Calculated properties

## Ge(001)-(2×1) with all other surface sites capped by H, reaction SiH4(g) → SiH3* + H* (dissociative adsorption; SiH3 goes to the Ge atom and H to the Sn atom) at the two atoms of one dimer (bare Ge and bare Sn), surface cell area 2.56 nm²
rev-vdW-DF2//r²SCAN+rVV10 results
remark: r2SCAN+rVV10 missed its lab check on barriers
activation barrier (from the adsorbed state): 1.55 eV
transition-state energy (relative to the separated reactants): 1.30 eV
reverse barrier: 2.23 eV
overall barrier (largest rise from any state to a later one): 1.55 eV

## otherwise clean Si(001)-2×1, reaction SbH* → Sb* + H* (decomposition of an adsorbed fragment; the group's H moves to a surface Si atom that is two bonds from its site) bridging the two atoms of one dimer (Si and Si), 2.36 nm² cell
rev-vdW-DF2//r²SCAN+rVV10 results
remark: r2SCAN+rVV10 missed its lab check on barriers
activation barrier: 0.36 eV
reverse barrier: 0.80 eV